With SevenNet-l3i5+D3(BJ) (machine-learned potential), we obtain for InScO$_3$ (Cm, #8) a lowest optical phonon at the zone centre (negative if imaginary) of 54.58 cm⁻¹.